DFT results

The metal atom (of those within 4 Å) whose 1s level changes most at an O vacancy (charge +2) in amorphous In-Ga oxide (In:Ga = 3:1) was studied in HSE06 ΔSCF on r2SCAN geometries (remark: not checked against measurements; a learned potential made the glass; some sites aren't minima in HSE06; some sites include a lasting rearrangement of the glass), where its 1-standard-deviation spread of the Ga 2p XPS chemical shift over the 8 sites at which that atom is gallium equals 0.37 eV and its 1-standard-deviation spread of the In 3d XPS chemical shift over the 27 sites at which that atom is indium equals 0.26 eV.